{"formula": "rutile MgF2", "sg": "P42/mnm", "case": "Zr_Mg center", "xc": "r2SCAN with HSE06 band edges", "highest stable charge state [e]": 2, "minimum stable charge state [e]": 0.00}
{"formula": "alpha-SnO", "sg": "P4/nmm", "case": "Al on Sn's site", "xc": "DD-RSH-CAM", "remark": "this method missed its lab check", "highest stable charge state [e]": 1, "minimum stable charge state [e]": 0.00}
{"formula": "wurtzite GaN", "case": "Ta_Ga center", "xc": "r2SCAN with HSE06 band edges", "remark": "a further charge may be stable", "highest stable charge state [e]": 2, "minimum stable charge state [e]": 0.00}
{"formula": "alpha-AlF3", "sg": "R-3c", "case": "Li_i center", "xc": "HSE06", "remark": "a lower state may be missing; a further charge may be stable; this method missed its lab check", "highest stable charge state [e]": 1, "minimum stable charge state [e]": 0.00}
{"formula": "rhombohedral MoS2", "case": "B_Mo center", "xc": "r2SCAN+rVV10 with HSE06 band edges", "remark": "this method missed its lab check", "highest stable charge state [e]": 0.00, "minimum stable charge state [e]": -2}
{"formula": "tetragonal GeSi3", "sg": "P-4m2", "case": "Nb_Ge center, an ordered alloy", "xc": "DD-RSH-CAM", "remark": "this method missed its lab check", "highest stable charge state [e]": 1, "minimum stable charge state [e]": -1}
{"formula": "In4AsP3", "sg": "P-43m", "case": "interstitial Mo, an ordered alloy", "xc": "r2SCAN+rVV10 with HSE06 band edges", "remark": "a lower state may be missing; a charge may not be stable", "highest stable charge state [e]": 4}
{"formula": "rutile SnO2", "sg": "P42/mnm", "case": "Ca on Sn's site", "xc": "DD-RSH-CAM", "remark": "the carriers may be the host's own; a charge may not be stable", "highest stable charge state [e]": 1}
{"formula": "orthorhombic Si2ON2", "sg": "Cmc21", "case": "Fe_i center", "xc": "r2SCAN with HSE06 band edges", "remark": "a lower state may be missing; a further charge may be stable", "highest stable charge state [e]": 2, "minimum stable charge state [e]": -3}
{"formula": "CuAu-I AlGaAs2", "case": "Ru_i center, an ordered alloy", "xc": "DD-RSH-CAM", "remark": "a lower state may be missing; this method missed its lab check", "highest stable charge state [e]": 2, "minimum stable charge state [e]": 0.00}
{"formula": "Al2MgO4 spinel", "sg": "Fd-3m", "case": "As_i center", "xc": "DD-RSH-CAM", "remark": "a lower state may be missing; a further charge may be stable; this method missed its lab check", "highest stable charge state [e]": 5}
{"formula": "ferroelectric LiNbO3", "sg": "R3c", "case": "La on Nb's site", "xc": "HSE06", "highest stable charge state [e]": 4, "minimum stable charge state [e]": -2}
{"formula": "zinc-blende GaSb", "sg": "F-43m", "case": "H on Sb's site", "xc": "DD-RSH-CAM", "remark": "a charge may not be stable; a further charge may be stable", "highest stable charge state [e]": 2}
{"formula": "4H-SiC", "sg": "P63mc", "case": "Sn_C center, on the 2b site with 4 Si neighbours at a mean 1.88 Å", "xc": "HSE06", "remark": "a charge may not be stable", "highest stable charge state [e]": 3}
{"formula": "monoclinic HfO2", "sg": "P21/c", "case": "W_i center", "xc": "DD-RSH-CAM", "remark": "a lower state may be missing; a further charge may be stable; this method missed its lab check", "highest stable charge state [e]": 6, "minimum stable charge state [e]": 0.00}
{"formula": "rhombohedral YOF", "case": "Hf_Y center", "xc": "DD-RSH-CAM", "remark": "this method missed its lab check", "highest stable charge state [e]": 1}
{"formula": "alpha-quartz GeO2", "case": "Cr_Ge center", "xc": "r2SCAN with HSE06 band edges", "remark": "this method missed its lab check", "highest stable charge state [e]": 2, "minimum stable charge state [e]": -1}
{"formula": "anatase TiO2", "sg": "I41/amd", "case": "C_i center", "xc": "r2SCAN with HSE06 band edges", "remark": "a lower state may be missing; a charge may not be stable; a further charge may be stable", "highest stable charge state [e]": 4, "minimum stable charge state [e]": 0.00}
{"formula": "orthorhombic GeAsSe", "sg": "Pnna", "case": "B_i center", "xc": "r2SCAN+rVV10 with HSE06 band edges", "remark": "a charge may not be stable; a lower state may be missing; a further charge may be stable", "highest stable charge state [e]": 3}
{"formula": "β-MoSi2", "case": "Al_i center", "xc": "HSE06", "remark": "a further charge may be stable; a charge may not be stable; a lower state may be missing; the guest may have taken a host atom's site; this method missed its lab check", "highest stable charge state [e]": 3}
{"formula": "alpha-Ga2O3", "sg": "R-3c", "case": "B on O's site", "xc": "r2SCAN with HSE06 band edges", "remark": "a further charge may be stable", "highest stable charge state [e]": 5, "minimum stable charge state [e]": -2}
{"formula": "zircon (ZrSiO4)", "case": "As_Zr center", "xc": "DD-RSH-CAM", "remark": "a further charge may be stable; this method missed its lab check", "highest stable charge state [e]": 1, "minimum stable charge state [e]": -1}
{"formula": "rhombohedral Sb2Te3", "case": "Si_Sb center", "xc": "DD-RSH-CAM", "remark": "this method missed its lab check", "highest stable charge state [e]": 0.00, "minimum stable charge state [e]": -1}
{"formula": "monoclinic Al7InN8", "sg": "Cm", "case": "H_i center, an ordered alloy", "xc": "HSE06", "remark": "a lower state may be missing", "highest stable charge state [e]": 1, "minimum stable charge state [e]": -1}
{"formula": "α-Si3N4", "case": "Cr_i center", "xc": "DD-RSH-CAM", "remark": "a lower state may be missing; a further charge may be stable; this method missed its lab check", "highest stable charge state [e]": 2, "minimum stable charge state [e]": -3}
{"formula": "h-BN", "sg": "P63/mmc", "case": "vanadium (V, which isn't a vacancy) on B's site", "xc": "DD-RSH-CAM", "remark": "this method missed its lab check", "highest stable charge state [e]": 2}
{"formula": "YAl3N4", "sg": "Cm", "case": "C on Y's site, an ordered alloy", "xc": "HSE06", "remark": "this method missed its lab check", "highest stable charge state [e]": 1, "minimum stable charge state [e]": -1}
{"formula": "cubic ZnTe", "case": "Ti_i center", "xc": "DD-RSH-CAM", "remark": "a lower state may be missing; a further charge may be stable; this method missed its lab check", "highest stable charge state [e]": 2, "minimum stable charge state [e]": 0.00}
{"formula": "B-Ta2O5", "sg": "C2/c", "case": "Si on Ta's site", "xc": "r2SCAN with HSE06 band edges", "remark": "this method missed its lab check", "highest stable charge state [e]": 3, "minimum stable charge state [e]": -1}
{"formula": "tetragonal TiPbO3", "case": "Cr_i center", "xc": "DD-RSH-CAM", "remark": "a lower state may be missing; a further charge may be stable; this method missed its lab check", "highest stable charge state [e]": 6, "minimum stable charge state [e]": 0.00}
{"formula": "2H-MoSe2", "sg": "P63/mmc", "case": "Na_Mo center", "xc": "r2SCAN+rVV10 with HSE06 band edges", "remark": "a further charge may be stable; a charge may not be stable", "highest stable charge state [e]": 1}
{"formula": "cubic TiSrO3", "sg": "Pm-3m", "case": "Na_Sr center", "xc": "HSE06", "remark": "not checked against measurements", "highest stable charge state [e]": 1, "minimum stable charge state [e]": -1}